When P6Pb2SiZn3 [C2] is calculated with DFT (PBEsol), the average volume per atom is 21.7 Å³/atom. When Al3CoNi2Zr3 [P-62m] is calculated with BEEF-vdW, the average volume per atom is 16.1 Å³/atom. When HfTi2Au [P4/mmm] is calculated with r²SCAN+SOC, the average volume per atom is 18.2 Å³/atom. When AuCsHgTe2 [Cmme] is calculated with SevenNet-0 (machine-learned potential), the average volume per atom is 40.5 Å³/atom.